With BLYP, we obtain for a sheet of ordered In0.5Ga0.5Se (strained +1% along both in-plane axes) an ionization potential of 5.6 eV.

With DFT-r2SCAN, we obtain for O4 Ta1 Y1 (space group P-4m2) (remark: doubtful) a hole mass (harmonic mean over directions) of 1.335 m_e.

With Stillinger-Weber (force field), we obtain for Zn2SeTe (space group R3m) a volume of 26 Å³ per atom.

With DFT-PBE, we obtain for rock-salt HfN (space group Fm-3m) ((001) in-plane biaxial strain of +2.25%, no out-of-plane cell relaxation) a lowest optical phonon at the zone centre (negative if imaginary) of 416.6 cm⁻¹.

Calculations on Al1 Co2 Rh1 (space group R-3m) with RPBE yield a density of states within about 0.2 eV of the Fermi level of 1.185 states/eV per atom, a mean Fermi velocity of 2.440 10⁵ m/s, a spin polarisation near the Fermi level of -31.64 % and a largest spin moment on one atom of 1.222 μB.

With DFT-PBEsol, we obtain for Ge1 Nb1 O8 Zr2 (space group Pmm2) a theoretical band gap of 0.0 eV.

Calculations on SnSi3CGe3 (space group Pmm2) (-3.6% biaxial strain in the (001) plane) with DFT-r2SCAN (remark: doubtful) yield an energy relative to the unstrained cell of 28.29 meV/atom.

With PW91, we obtain for Al1 B3 P4 (space group P-43m) ([111] axis strained uniaxially by +3%) a hole mass (harmonic mean over directions) of 0.310 m_e.

With DFT-PBE, we obtain for C2 Pt1 Rb2 (space group P-3m1) an elastic constant C33 of 297.8 GPa, an elastic constant C44 of 5.07 GPa and a Poisson's ratio (Hill average) of 0.301.

Calculations on LuAlTa2Se8 (space group Cm) with PET-MAD-S 1.6 (machine-learned potential) yield a bulk modulus of 54 GPa.

With DFT-PBEsol, we obtain for C1 Ca2 O6 Si1 (space group R32) a mean electron mass of 0.70 electron masses.

With DFT-PBE, we obtain for Co2 Fe3 (space group P4/mmm) a density of states within about 0.2 eV of the Fermi level of 0.566 states/eV per atom, a spin polarisation near the Fermi level of -39.48 % and a largest spin moment on one atom of 2.785 μB.